DFT results

Formula	Symmetry	System	Functional	Result
ordered Hf₀.₅Zr₀.₅SnS₄	C222	-	r2SCAN	volume per atom 25.6 Å^3/atom
HgCaGeSb₂	P-6m2	Sc_Ca defect, Sc doping level: 25%	TPSS	DOS within ~0.4 eV of E_F 0.409 states/eV per atom
Y2Mn2AlSb	Amm2	-	MACE-MPA-0 (machine-learned potential)	frequency of the lowest Γ-point optical mode (negative values denote imaginary frequencies) 73.37 cm⁻¹
PdCdO₂ (110)	Pmna	5.3 Å thick	HSEsol	electron affinity (EA) 4.12 eV
C40 niobium disilicide (0001)	-	6.6 Å thick	vdW-DF-C09	DOS within ~0.2 eV of E_F 0.902 states/eV per atom
LaYO₃ (lanthanum yttrium oxide)	P2₁/m	(010) surface, 7.6 Å thick	PBE	calculated minimum direct band gap 3.092 eV
Pb₃Si₂C₃	-	As_Pb defect (next to 1 C) in a sheet, As doping level: 16.7%	optB88-vdW	DOS within ~0.4 eV of E_F 0.192 states/eV per atom
Sn₂CuCo	P-3m1	Zn_Co defect, Zn doping level: 16.7%	r2SCAN	cell length a 4.053 Å; c 5.053 Å; mean distance between the dopant and its 8 nearest neighbours 2.699 Å; per-atom volume change ΔV/V_0 2.125 %